Task: estimate the LAK result for CoFeMn (I4mm, No. 107).
Answer: density of states within about 0.2 eV of the Fermi energy 0.499 states/eV per atom, avg. Fermi velocity vF 3.999 10⁵ m/s, spin polarisation of the electronic states near the Fermi level -24.22 % and largest on-site spin moment 3.171 μB

Task: estimate the PBEsol result for TiTa (Cmmm) (+2% biaxial strain in the (001) plane).
Answer: density of states within about 0.2 eV of the Fermi energy 1.733 states/eV per atom, avg. Fermi velocity vF 3.616 10⁵ m/s, energy relative to the unstrained structure 7.465 meV atom⁻¹ and ⟨σ∥⟩ (tension positive) 3.471 GPa

Task: estimate the PBE result for Pt3Cd3SnSb (Pm).
Answer: density of states within about 0.2 eV of the Fermi energy 0.284 states/eV per atom

Task: estimate the PW91 result for As2MgRu (R3m, No. 160).
Answer: density of states within about 0.2 eV of the Fermi energy 0.920 states/eV per atom and avg. Fermi velocity vF 3.276 10⁵ m/s

Task: estimate the SCAN result for AsW (I41md, No. 109).
Answer: density of states within about 0.2 eV of the Fermi energy 0.577 states/eV per atom and avg. Fermi velocity vF 4.398 10⁵ m/s

Q: What does PBE give for SbTe2 (P-3m1, No. 164) (remark: doubtful: the k-mesh, or the interpolation on it, may be too coarse)?
A: The density of states within about 0.2 eV of the Fermi energy is 0.763 states/eV per atom and the avg. Fermi velocity vF is 7.802 10⁵ m/s.

Task: estimate the PBE result for NiPdAl2 (P21/m).
Answer: density of states within about 0.2 eV of the Fermi energy 0.329 states/eV per atom

Task: estimate the LDA result for Fe4N (Pm-3m, No. 221) (remark: doubtful).
Answer: density of states within about 0.2 eV of the Fermi energy 1.126 states/eV per atom and spin polarisation of the electronic states near the Fermi level 33.01 %

Q: What does PBEsol give for MnNbO2S2 (Pm, No. 6) (at 8 GPa)?
A: The density of states within about 0.2 eV of the Fermi energy is 0.539 states/eV per atom, the spin polarisation of the electronic states near the Fermi level is -15.82 % and the largest on-site spin moment is 2.568 μB.

Task: estimate the revPBE result for Mn (Im-3m, No. 229) (remark: not the ground state).
Answer: density of states within about 0.2 eV of the Fermi energy 2.017 states/eV per atom, avg. Fermi velocity vF 2.582 10⁵ m/s, spin polarisation of the electronic states near the Fermi level 57.65 % and largest on-site spin moment 0.891 μB
As measured, Mn (α, I-43m) has an ordered moment of 1.83 μB (for Mn, site II, noncollinear antiferromagnetic state, Freeman-Watson form factor, neutron diffraction).

Task: estimate the PW91 result for Al3Cu2Ir (P4/mmm, No. 123).
Answer: density of states within about 0.2 eV of the Fermi energy 0.345 states/eV per atom

Q: What does PBEsol give for InNi2Sb (Pmn21, No. 31) (-3% uniaxial strain along [001])?
A: The density of states within about 0.2 eV of the Fermi energy is 0.452 states/eV per atom and the energy relative to the unstrained structure is 2.262 meV atom⁻¹.